* wurtzite AlN (space group P63mc), B on Al's site next to a vacancy of N, charge 0, spin 1/2, about Cs symmetry, nucleus: Al with 3 N at 1.90 to 1.92 Å, 3.34 Å from the atom with the most spin, mean of 2 alike: HSE06 quadrupole coupling eQVzz/h of ²⁷Al 5.82 MHz, field-gradient asymmetry η 0.75, net spin on the atom (in its Voronoi cell) 0.050 electrons, net p spin on the atom (in its PAW sphere) 0.003 electrons, net d spin on the atom (in its PAW sphere) 0.006 electrons